Calculated properties

[PBE0] Cd3Hg3S2Se4 (P3m1), P substituting for Se (site 2 of 4), on 1 of 12 sublattice sites (remark: doubtful): net magnetic moment of the simulation cell (spin only) = 0.000 μ_B, largest atomic spin magnetic moment = 0.000 μ_B